{"compound": "substitutional Cl on the Co sublattice at the Σ9 (221)[1-10] symmetric tilt boundary of CaF2-type CoSi2", "system": "one solute atom per 1.27 nm²", "method": "r2SCAN", "remark": "not checked against measurements", "solute segregation energy to the energetically preferred site from a substitutional site in bulk CoSi2 (negative if bound) [eV]": 0.02}
{"compound": "Ti substituting for Si at the coincidence interface of Si-terminated CoSi2(111) with Ru(0001)", "system": "one solute atom per 0.86 nm², matched at 7:13 surface cells, rotated by 5.2°, Ru strained by 2% and 2%", "method": "r2SCAN", "remark": "not checked against measurements; an idealized interface, with no sites tried inside the Ru", "solute segregation energy to the energetically preferred site from a substitutional site in bulk CoSi2 (negative if bound) [eV]": -0.52}
{"compound": "Cl substituting for Co at the coincidence interface of Si-terminated CoSi2(111) with N-terminated WC-type TaN(0001)", "system": "substituting on the most open Co site, one solute atom per 0.86 nm², matched at 7:12 surface cells, rotated by 10.9°, TaN strained by -2.2% and -2.2%", "method": "r2SCAN", "remark": "not checked against measurements; an idealized interface, with no sites tried inside the TaN; a lower structure may exist; the clean interface may be only metastable", "segregation energy E_seg (zero: solute substituting in bulk CoSi2, negative: bound) [eV]": -1.21}
{"compound": "W substitution for Si at the Si-terminated CoSi2(111) ∥ bilayer graphene CSL interface", "system": "substituting on the most compressed Si site, one solute atom per 1.10 nm², matched at 3:7 surface cells, rotated by 10.9°, graphene strained by 0.1% and 0.1%", "method": "r2SCAN+rVV10", "remark": "not checked against measurements; an idealized interface, with no sites tried inside the graphene", "segregation energy E_seg (zero: solute substituting in bulk CoSi2, negative: bound) [eV]": -0.26}